Computed values

CaBaGe (P4/nmm, #129), 300 K / r2SCAN meta-GGA / force from third-order IFCs as % of that from second-order IFCs at classical thermal displacements: 18 / percent 4-phonon contribution to τ⁻¹ of heat-carrying phonons: 17 / tunnelling contribution as a percentage of thermal conductivity: 5
HfY2O5 (Pnma, #62) / HSE06 hybrid DFT / ε_∞: 3.79 / real part of the refractive index: 1.95 / Δn: 0.035 / below-bandgap Fresnel reflectance: 0.103 / electronic contribution to the polarizability: 12.6 Å³ per formula unit
defect chalcopyrite Al2CdTe4, 600 K / r²SCAN+rVV10 / frequency ω at which the normalized cumulative κ_L reaches 50%: 28 cm^-1 / frequency ω at which the normalized cumulative κ_L reaches 90%: 67 cm^-1
TaInSr2O6 (I4/m, #87), p-type carriers / HSE06+SOC / Seebeck coefficient at 600 K and a carrier concentration of 1e+18 cm⁻³: 849 uV/K / Seebeck coefficient at 600 K and a carrier concentration of 1e+19 cm⁻³: 651 uV/K / Seebeck coefficient at 600 K and a carrier concentration of 1e+20 cm⁻³: 453 uV/K / Seebeck coefficient at 600 K and a carrier concentration of 1e+21 cm⁻³: 256 uV/K